Relaxed structures from a DFT study of an ordered monolayer of the thiol C6H6S (R-SH → RS* + H*, R = phenyl, H* on a surface anion) on bare AlN(10-10)

They can include metastable forms, forms that only their symmetry keeps from distorting, and reference structures, such as a clean host or a free molecule. Many lattices were held, and may come from another functional. Learned potentials proposed many of the starting structures, and made any amorphous part.

A slab (24 Al, 12 C, 12 H, 24 N and 2 S atoms), relaxed in rev-vdW-DF2 with the first 24 atoms held:
74
Lattice="-7.8182 1.4622 0 -0.3952 -5.8486 0 0 0 36" pbc="T T F"
N -2.651 -4.917 1
N -7.731 -1.993 1
N -4.993 -0.531 1
Al -6.907 -3.536 1.201
Al -4.17 -2.074 1.201
Al -1.432 -0.612 1.201
Al -1.557 -3.671 1.763
N -5.19 -3.458 1.84
N -2.452 -1.996 1.84
Al -6.638 -0.746 1.763
Al -3.9 0.716 1.763
N -7.532 0.928 1.84
N -1.293 -4.165 3.64
N -6.374 -1.241 3.64
N -3.636 0.221 3.64
Al -0.405 -5.829 3.68
Al -5.485 -2.905 3.68
Al -2.747 -1.443 3.68
Al -2.936 -4.384 4.512
N -6.57 -4.168 4.535
Al -0.198 -2.921 4.512
N -3.832 -2.706 4.535
N -1.094 -1.244 4.535
Al -5.279 0.003 4.512
N -2.65 -4.901 6.323
Al -6.851 -3.636 6.346
Al -4.117 -2.18 6.338
N -5.024 -0.512 6.322
N -7.74 -1.958 6.355
Al -1.365 -0.734 6.353
Al -4.308 -5.113 7.18
N -2.474 -1.999 7.217
Al -1.567 -3.659 7.258
N -5.205 -3.427 7.258
Al -6.653 -0.708 7.27
N -7.533 0.975 7.257
N -3.636 0.174 8.929
Al -2.691 -1.474 9.024
N -1.302 -4.15 9.103
Al -5.49 -2.893 9.052
N -6.358 -1.225 9.124
Al -0.053 0.006 9.081
Al -2.965 -4.493 9.922
N -6.558 -4.187 9.925
N -3.807 -2.769 9.915
N -1.123 -1.205 9.882
Al -5.215 0.048 9.909
Al -0.267 -2.802 10.014
H -6.701 -3.893 10.908
H -3.947 -2.458 10.891
S -3.664 0.221 11.768
S -7.7 -2.15 12.137
H -0.864 -0.798 12.182
H -2.984 -3.095 12.709
C -4.492 -4.6 13.153
C -0.772 -1.168 13.206
C -3.777 -3.419 13.391
C -0.332 -2.479 13.432
H -5.607 -0.121 13.891
H -1.842 -5.178 14.097
C -5.056 0.806 14.072
C -1.107 -0.35 14.288
C -4.026 -2.677 14.547
H -3.456 -1.762 14.725
C -0.226 -2.95 14.754
H -7.692 -2.505 14.931
C -5.682 -4.3 15.23
C -4.974 -3.119 15.47
C -1.009 -0.818 15.6
C -0.563 -2.123 15.826
H -6.431 -4.654 15.942
H -5.163 -2.54 16.377
H -1.279 -0.168 16.437
H -0.479 -2.509 16.846

A slab (24 Al, 12 C, 12 H, 24 N and 2 S atoms), relaxed in rev-vdW-DF2 with the first 24 atoms held:
74
Lattice="8.2133 4.3864 0 -2.3426 4.3864 0 0 0 36" pbc="T T F"
N 0.482 2.393 1
N 3.22 3.856 1
N 5.958 5.318 1
Al 1.306 0.851 1.201
Al 4.044 2.313 1.201
Al 6.782 3.775 1.201
Al -1.162 2.178 1.763
Al 1.576 3.64 1.763
N -2.057 3.853 1.84
Al 4.313 5.102 1.763
N 0.681 5.315 1.84
N 3.419 6.777 1.84
N -0.898 1.683 3.64
N 1.839 3.146 3.64
N 4.577 4.608 3.64
Al -0.01 0.019 3.68
Al 2.728 1.481 3.68
Al 5.466 2.944 3.68
Al 0.197 2.927 4.512
Al 2.935 4.389 4.512
N -0.699 4.605 4.535
Al 5.672 5.851 4.512
N 2.039 6.067 4.535
N 4.776 7.529 4.535
Al 1.373 0.742 6.348
N 0.485 2.424 6.33
Al 6.835 3.667 6.336
N 5.931 5.333 6.319
Al 4.096 2.203 6.351
N 3.202 3.883 6.358
Al 4.306 5.128 7.249
Al 7.037 6.588 7.187
N 6.135 8.253 7.207
Al 1.554 3.666 7.282
N 0.674 5.355 7.26
N 3.406 6.805 7.258
Al 0.05 0.028 9.019
Al 5.459 2.953 9.038
N 7.31 6.038 8.951
Al 2.672 1.44 9.093
N 1.82 3.142 9.135
N 4.595 4.627 9.087
Al 0.072 2.95 9.905
N -0.711 4.577 9.891
Al 5.726 5.892 9.941
N 2.04 6.064 9.909
N 4.782 7.523 9.895
Al 2.939 4.403 9.99
H 1.86 6.372 10.883
H 4.701 7.891 10.857
S 7.137 5.996 11.826
H 0.755 4.625 11.866
S 3.684 4.033 12.112
H 4.38 6.897 12.498
C 1.115 4.828 12.879
C 2.445 4.592 13.253
C 6.399 6.716 13.283
C 5.047 7.081 13.341
H 1.519 1.141 13.446
C 0.201 5.356 13.787
H 0.039 2.21 14.394
C -1.015 2.486 14.424
H 5.803 3.522 14.523
C 4.515 7.627 14.509
C 2.824 4.843 14.581
H 3.855 4.659 14.894
C 0.59 5.64 15.096
C 1.901 5.362 15.491
C -1.559 3.014 15.595
C 5.314 7.789 15.641
H 2.219 1.678 15.806
H -0.918 3.138 16.471
H 2.222 5.569 16.515
H 4.894 8.218 16.553

A slab (24 Al, 12 C, 12 H, 24 N and 2 S atoms), relaxed in rev-vdW-DF2 with the first 24 atoms held:
74
Lattice="-7.8182 1.4622 0 -0.3952 -5.8486 0 0 0 36" pbc="T T F"
N -2.651 -4.917 1
N -7.731 -1.993 1
N -4.993 -0.531 1
Al -6.907 -3.536 1.201
Al -4.17 -2.074 1.201
Al -1.432 -0.612 1.201
Al -1.557 -3.671 1.763
N -5.19 -3.458 1.84
N -2.452 -1.996 1.84
Al -6.638 -0.746 1.763
Al -3.9 0.716 1.763
N -7.532 0.928 1.84
N -1.293 -4.165 3.64
N -6.374 -1.241 3.64
N -3.636 0.221 3.64
Al -0.405 -5.829 3.68
Al -5.485 -2.905 3.68
Al -2.747 -1.443 3.68
Al -2.936 -4.384 4.512
N -6.57 -4.168 4.535
Al -0.198 -2.921 4.512
N -3.832 -2.706 4.535
N -1.094 -1.244 4.535
Al -5.279 0.003 4.512
N -2.668 -4.89 6.35
Al -6.85 -3.642 6.339
Al -4.113 -2.189 6.345
N -7.745 -1.968 6.313
N -5.001 -0.51 6.339
Al -1.374 -0.717 6.351
Al -1.56 -3.631 7.237
N -5.199 -3.454 7.247
N -2.484 -1.96 7.248
Al -6.666 -0.717 7.21
N -7.535 0.964 7.231
Al -3.906 0.72 7.269
N -1.252 -4.148 9.018
Al -5.494 -2.903 9.016
N -6.392 -1.26 8.987
Al -0.055 -0.008 9.048
Al -2.691 -1.437 9.08
N -3.648 0.223 9.16
N -6.567 -4.177 9.912
N -3.83 -2.737 9.897
N -1.094 -1.223 9.905
Al -5.361 -0.015 9.92
Al -2.851 -4.366 9.972
Al -0.246 -2.83 10.009
H -6.751 -3.857 10.876
H -4.006 -2.439 10.871
S -6.228 -1.279 11.743
H -2.398 -1.352 11.882
S -1.678 -4.218 11.993
C -2.647 -1.74 12.874
H -7.25 1.209 12.979
C -2.346 -3.072 13.193
C -6.59 -0.812 13.416
H -3.42 0.138 13.579
C -7.075 0.457 13.753
C -3.164 -0.889 13.851
H -6.043 -2.776 14.133
C -6.437 -1.793 14.404
C -2.507 -3.511 14.517
H -2.243 -4.537 14.778
C -7.39 0.74 15.082
C -3.335 -1.329 15.163
H -8.166 -4.118 15.341
C -2.989 -2.64 15.496
C -6.771 -1.504 15.726
H -3.739 -0.653 15.921
C -7.244 -0.237 16.07
H -3.098 -2.995 16.524
H -6.649 -2.275 16.492
H -7.51 -0.012 17.106

A slab (16 Al, 6 C, 6 H, 16 N and 1 S atoms), relaxed in rev-vdW-DF2 with the first 16 atoms held:
45
Lattice="-5.0804 2.9243 0 -0.3952 -5.8486 0 0 0 36" pbc="T T F"
N -4.994 -0.531 1
N -2.256 0.931 1
Al -4.17 -2.074 1.201
Al -1.432 -0.612 1.201
Al -1.557 -3.671 1.763
N -2.452 -1.996 1.84
Al -3.9 0.716 1.763
N -4.794 2.39 1.84
N -1.293 -4.165 3.64
N -3.636 0.221 3.64
Al -0.405 -5.829 3.68
Al -2.747 -1.443 3.68
Al -2.936 -4.384 4.512
Al -0.198 -2.921 4.512
N -3.832 -2.706 4.535
N -1.094 -1.244 4.535
Al -1.373 -0.716 6.343
N -4.996 -0.509 6.336
N -2.278 0.956 6.33
Al -4.111 -2.192 6.355
Al -1.578 -3.632 7.195
N -4.81 2.388 7.234
N -2.464 -1.944 7.253
Al -3.905 0.729 7.265
N -1.297 -4.201 8.947
Al -5.442 -2.923 9.04
Al -2.777 -1.461 9.091
N -3.624 0.237 9.167
Al -2.926 -4.22 9.891
Al -0.247 -3.008 9.929
N -3.858 -2.677 9.9
N -1.067 -1.29 9.922
H -1.218 -0.994 10.901
S -1.306 -4.008 11.851
H -3.934 -3.066 12.747
C -1.811 -2.684 12.927
C -3.161 -2.47 13.236
H -4.856 0.908 13.251
C -0.83 -1.857 13.497
C -3.515 -1.458 14.13
H -4.57 -1.294 14.358
C -1.196 -0.844 14.386
C -2.539 -0.645 14.711
H -0.422 -0.211 14.826
H -2.825 0.147 15.407

A slab (16 Al, 6 C, 6 H, 16 N and 1 S atoms), relaxed in rev-vdW-DF2 with the first 16 atoms held:
45
Lattice="5.4756 2.9243 0 -2.3426 4.3864 0 0 0 36" pbc="T T F"
N 0.482 2.393 1
N 3.22 3.856 1
Al 1.306 0.851 1.201
Al 4.044 2.313 1.201
Al -1.162 2.178 1.763
Al 1.576 3.64 1.763
N -2.057 3.853 1.84
N 0.681 5.315 1.84
N -0.898 1.683 3.64
N 1.839 3.146 3.64
Al -0.01 0.019 3.68
Al 2.728 1.481 3.68
Al 0.197 2.927 4.512
Al 2.935 4.389 4.512
N -0.699 4.605 4.535
N 2.039 6.067 4.535
Al 4.108 2.209 6.347
N 0.453 2.406 6.333
N 3.225 3.891 6.333
Al 1.358 0.732 6.351
Al 1.562 3.665 7.18
N 0.677 5.338 7.215
Al -1.175 2.207 7.279
N 3.392 6.805 7.274
N 1.855 3.124 8.944
Al 0.348 5.823 9.027
Al 0.054 0.034 9.113
N -0.893 1.689 9.168
Al 0.239 3.049 9.899
Al 2.866 4.364 9.902
N -0.673 4.606 9.92
N 2.036 6.054 9.897
H 1.826 6.303 10.878
S 2.047 3.327 11.858
H 3.558 5.764 12.477
C 1.791 4.627 13.039
C 2.685 5.706 13.138
H 0.006 3.722 13.853
C 0.697 4.567 13.913
H 0.021 0.261 14.104
C 2.465 6.722 14.069
C 3.71 2.279 14.929
C 0.493 5.578 14.853
H 1.977 1.135 15.526
H 3.529 3.083 15.646

A slab (40 Al, 12 C, 12 H, 40 N and 2 S atoms), relaxed in rev-vdW-DF2 with the first 40 atoms held:
106
Lattice="-13.2937 -1.4621 0 -0.3952 -5.8486 0 0 0 36" pbc="T T F"
N -5.389 -6.379 1
N -13.207 -4.917 1
N -2.651 -4.917 1
N -10.469 -3.455 1
N -7.731 -1.993 1
Al -12.383 -6.46 1.201
Al -9.645 -4.998 1.201
Al -6.907 -3.536 1.201
Al -4.17 -2.074 1.201
Al -1.432 -0.612 1.201
N -10.665 -6.383 1.84
Al -4.295 -5.133 1.763
N -7.927 -4.92 1.84
Al -12.113 -3.671 1.763
Al -1.557 -3.671 1.763
N -5.19 -3.458 1.84
Al -9.376 -2.209 1.763
N -13.008 -1.996 1.84
N -2.452 -1.996 1.84
Al -6.638 -0.747 1.763
N -4.031 -5.627 3.64
N -11.849 -4.165 3.64
N -1.293 -4.165 3.64
N -9.112 -2.703 3.64
N -6.374 -1.241 3.64
Al -10.961 -5.829 3.68
Al -0.405 -5.829 3.68
Al -8.223 -4.367 3.68
Al -5.485 -2.905 3.68
Al -2.747 -1.443 3.68
N -12.045 -7.092 4.535
Al -5.674 -5.846 4.512
N -9.308 -5.63 4.535
Al -2.936 -4.384 4.512
N -6.57 -4.168 4.535
Al -10.754 -2.921 4.512
Al -0.198 -2.921 4.512
N -3.832 -2.706 4.535
Al -8.017 -1.459 4.512
N -1.094 -1.244 4.535
N -5.411 -6.377 6.329
Al -9.593 -5.101 6.344
N -13.203 -4.878 6.332
N -2.664 -4.888 6.341
Al -6.858 -3.651 6.338
N -10.474 -3.423 6.341
Al -4.104 -2.202 6.348
N -7.752 -1.98 6.338
Al -12.321 -6.564 6.354
Al -1.364 -0.723 6.357
N -10.665 -6.342 7.235
Al -4.315 -5.133 7.202
N -7.932 -4.907 7.248
Al -12.127 -3.614 7.25
Al -1.548 -3.631 7.219
N -5.22 -3.458 7.234
N -2.471 -1.97 7.231
N -13.025 -1.947 7.234
Al -6.657 -0.742 7.224
Al -9.402 -2.171 7.252
N -4.043 -5.665 9.039
Al -8.235 -4.369 9.025
Al -5.432 -2.929 9.045
Al -11.019 -5.851 9.054
N -11.842 -4.149 9.062
N -1.257 -4.147 9.058
N -9.094 -2.714 9.08
Al -13.27 -1.46 9.119
Al -2.704 -1.489 9.099
N -6.374 -1.275 9.054
Al -2.969 -4.304 9.678
N -12.031 -7.083 9.891
Al -5.673 -5.877 9.872
N -9.296 -5.653 9.858
N -6.552 -4.224 9.919
N -3.822 -2.751 9.885
Al -0.236 -2.785 9.861
Al -8.03 -1.449 9.935
N -1.105 -1.207 9.909
Al -10.801 -2.831 9.952
H -9.532 -5.35 10.823
H -6.714 -3.869 10.879
H -4.788 -1.79 11.509
H -12.472 -5.748 11.649
H -3.418 -6.044 12.036
C -5.082 -0.841 11.995
C -12.955 -4.874 12.127
S -10.462 -3.629 12.12
S -7.701 -1.802 12.194
H -1.565 -4.414 12.297
C -4.439 -5.801 12.362
C -6.803 -6.483 12.468
C -12.183 -3.739 12.489
C -1.009 -3.498 12.533
C -4.715 -4.686 13.146
C -7.061 -5.339 13.245
C -12.804 -2.695 13.194
C -1.605 -2.457 13.238
H -3.919 -3.999 13.432
H -2.654 -2.503 13.536
H -12.213 -1.815 13.459
H -8.081 -5.145 13.583
C -6.029 -4.461 13.577
C -0.848 -1.327 13.563
H -1.309 -0.51 14.126
H -6.258 -3.582 14.184

A slab (40 Al, 12 C, 12 H, 40 N and 2 S atoms), relaxed in rev-vdW-DF2 with the first 40 atoms held:
106
Lattice="-1.9475 10.235 0 -7.8182 1.4622 0 0 0 36" pbc="T T F"
N -2.256 0.931 1
N -7.336 3.856 1
N -4.598 5.318 1
N -1.861 6.78 1
N -6.941 9.704 1
Al -6.512 2.313 1.201
Al -3.774 3.775 1.201
Al -1.037 5.237 1.201
Al -6.117 8.161 1.201
Al -3.379 9.623 1.201
Al -1.162 2.178 1.763
N -4.794 2.39 1.84
N -2.057 3.852 1.84
Al -6.243 5.102 1.763
Al -3.505 6.564 1.763
N -7.137 6.777 1.84
N -4.399 8.239 1.84
Al -8.585 9.489 1.763
Al -5.847 10.951 1.763
N -9.48 11.163 1.84
N -0.898 1.683 3.64
N -5.979 4.608 3.64
N -3.241 6.07 3.64
N -8.321 8.994 3.64
N -5.583 10.456 3.64
Al -0.01 0.019 3.68
Al -5.09 2.944 3.68
Al -2.352 4.406 3.68
Al -7.433 7.33 3.68
Al -4.695 8.792 3.68
Al -2.541 1.465 4.512
N -6.175 1.681 4.535
N -3.437 3.143 4.535
Al -7.621 4.389 4.512
Al -4.884 5.851 4.512
N -8.517 6.067 4.535
Al -2.146 7.314 4.512
N -5.78 7.529 4.535
N -3.042 8.991 4.535
Al -7.226 10.238 4.512
N -2.273 0.941 6.324
Al -3.714 3.667 6.341
N -7.346 3.881 6.328
N -4.602 5.346 6.327
Al -6.065 8.058 6.345
N -6.961 9.728 6.342
Al -6.449 2.195 6.351
Al -0.977 5.129 6.354
N -1.869 6.807 6.357
Al -3.315 9.502 6.351
Al -3.919 0.741 7.23
Al -1.182 2.189 7.199
N -4.792 2.422 7.228
N -2.076 3.87 7.241
Al -6.25 5.143 7.198
Al -3.521 6.59 7.243
N -4.426 8.256 7.234
N -9.492 11.19 7.231
N -7.149 6.817 7.253
Al -8.594 9.525 7.272
N -0.898 1.657 9.017
Al -5.122 2.895 9.045
N -5.956 4.596 8.999
Al -4.656 8.802 9.045
N -5.584 10.458 9.048
Al -2.297 4.399 9.066
N -3.246 6.039 9.082
Al -7.462 7.308 9.092
N -8.303 9.001 9.142
Al -9.741 11.67 9.093
Al -7.658 4.466 9.692
Al -2.527 1.456 9.858
N -6.188 1.721 9.902
N -3.413 3.102 9.901
Al -4.919 5.839 9.922
N -8.495 6.028 9.905
Al -2.209 7.396 9.856
N -5.759 7.513 9.881
N -3.045 8.974 9.876
Al -7.25 10.375 9.978
H -3.631 3.415 10.864
H -5.881 7.847 10.853
H -3.676 10.094 11.445
H -2.158 5.266 11.723
C -2.029 0.8 11.957
H -7.802 2.963 11.999
S -5.043 5.144 12.095
C -2.493 6.171 12.242
S -6.526 9.95 12.192
C -1.014 1.714 12.328
H -8.298 8.347 12.427
C -3.35 0.949 12.456
C -3.845 6.345 12.613
C -1.527 7.095 12.656
C -1.306 2.806 13.135
C -3.631 2.073 13.259
H -8.342 4.981 13.408
C -4.197 7.455 13.389
C -1.888 8.212 13.416
H -4.648 2.223 13.624
C -2.624 2.978 13.588
H -5.24 7.601 13.677
H -8.941 10.393 13.714
C -3.223 8.378 13.784
H -2.871 3.843 14.21
H -3.52 9.241 14.385

A slab (40 Al, 12 C, 12 H, 40 N and 2 S atoms), relaxed in rev-vdW-DF2 with the first 40 atoms held:
106
Lattice="-13.2937 -1.4621 0 -0.3952 -5.8486 0 0 0 36" pbc="T T F"
N -5.389 -6.379 1
N -13.207 -4.917 1
N -2.651 -4.917 1
N -10.469 -3.455 1
N -7.731 -1.993 1
Al -12.383 -6.46 1.201
Al -9.645 -4.998 1.201
Al -6.907 -3.536 1.201
Al -4.17 -2.074 1.201
Al -1.432 -0.612 1.201
N -10.665 -6.383 1.84
Al -4.295 -5.133 1.763
N -7.927 -4.92 1.84
Al -12.113 -3.671 1.763
Al -1.557 -3.671 1.763
N -5.19 -3.458 1.84
Al -9.376 -2.209 1.763
N -13.008 -1.996 1.84
N -2.452 -1.996 1.84
Al -6.638 -0.747 1.763
N -4.031 -5.627 3.64
N -11.849 -4.165 3.64
N -1.293 -4.165 3.64
N -9.112 -2.703 3.64
N -6.374 -1.241 3.64
Al -10.961 -5.829 3.68
Al -0.405 -5.829 3.68
Al -8.223 -4.367 3.68
Al -5.485 -2.905 3.68
Al -2.747 -1.443 3.68
N -12.045 -7.092 4.535
Al -5.674 -5.846 4.512
N -9.308 -5.63 4.535
Al -2.936 -4.384 4.512
N -6.57 -4.168 4.535
Al -10.754 -2.921 4.512
Al -0.198 -2.921 4.512
N -3.832 -2.706 4.535
Al -8.017 -1.459 4.512
N -1.094 -1.244 4.535
Al -12.312 -6.581 6.347
N -5.407 -6.362 6.334
Al -9.584 -5.104 6.344
N -13.21 -4.899 6.334
N -2.669 -4.895 6.343
N -10.48 -3.423 6.334
N -7.747 -1.97 6.337
Al -1.375 -0.721 6.34
Al -6.852 -3.645 6.355
Al -4.115 -2.187 6.35
Al -7.058 -6.57 7.248
N -10.674 -6.35 7.232
Al -4.34 -5.101 7.211
N -7.952 -4.896 7.231
Al -12.113 -3.643 7.23
Al -1.558 -3.643 7.201
N -5.201 -3.425 7.235
N -13.035 -1.977 7.233
N -2.45 -1.971 7.244
Al -9.385 -2.182 7.257
Al -13.232 -1.459 9.049
Al -10.974 -5.863 9.054
N -4.033 -5.658 9.057
Al -8.176 -4.36 9.063
N -11.84 -4.154 9.051
N -1.283 -4.19 9.06
Al -5.494 -2.927 9.107
N -9.114 -2.708 9.078
Al -2.784 -1.481 9.057
N -6.369 -1.248 9.061
Al -3.025 -4.255 9.649
N -9.285 -5.666 9.846
N -12.055 -7.069 9.899
Al -5.747 -5.757 9.866
Al -13.467 -4.394 9.863
N -6.566 -4.173 9.875
Al -10.787 -2.822 9.937
N -3.826 -2.709 9.902
N -1.079 -1.279 9.903
Al -7.998 -1.486 9.971
H -9.479 -5.382 10.822
H -1.21 -1.002 10.888
H -4.975 -1.791 11.593
H -12.546 -5.722 11.675
H -3.531 -6.082 12.058
C -13.039 -4.822 12.096
S -10.529 -3.621 12.117
C -5.211 -0.82 12.051
H -1.675 -4.333 12.295
S -7.86 -1.656 12.269
C -4.542 -5.8 12.373
C -12.246 -3.689 12.445
C -6.919 -6.386 12.517
C -1.098 -3.425 12.508
C -4.767 -4.64 13.106
C -12.868 -2.624 13.129
C -1.687 -2.369 13.194
C -7.124 -5.203 13.251
H -3.944 -3.968 13.349
H -12.264 -1.752 13.39
C -6.066 -4.347 13.537
H -2.735 -2.403 13.492
C -0.913 -1.24 13.501
H -8.136 -4.956 13.582
H -6.26 -3.429 14.096
H -1.368 -0.414 14.057
